Calculations on ZrSnO3 (#148) with strained cells' stresses (r²SCAN+U+rVV10) yield a longitudinal (P-wave) modulus fed into AMSET of 72 GPa. With r2SCAN, we obtain for the (211) surface of YMg4Pd (#51) an electron work function of 3.53 eV. With r²SCAN+rVV10, we obtain for tetragonal silver gallium sulfide a κ_lat along the a axis at room temperature from the phonon Boltzmann equation in r2SCAN of 0.97 W/m-K, a lattice thermal conductivity along the b axis at room temperature (BTE, r2SCAN) of 0.97 W/m-K, a lattice thermal conductivity along the c axis at room temperature (BTE, r2SCAN) of 0.85 W/m-K, a phonon MFP at 50% of cumulative κ_L at room temperature from the Boltzmann transport equation with r2SCAN of 5.9 nm, an average lattice thermal conductivity κ_L at room temperature without isotope scattering (Boltzmann transport equation, r2SCAN) of 0.93 W/m-K and a Γ_4ph/Γ_total of heat-carrying phonons at room temperature (r2SCAN, BTE) of 34.0 %. Measurements on it find a thermal conductivity of 1.5 W/(m K) (in the basal plane, 293 K) and a thermal conductivity of 1.4 W/(m K) (along c, 293 K). With r²SCAN+rVV10, we obtain for As3TeSe2 (P-3m1) a mass per unit volume of 5.83 g/cm3, an E_hull (compound itself excluded from the hull) of 30 meV atom⁻¹, a cohesive energy of 2.90 eV/atom and a D(E_F) of 0.025 per eV per atom.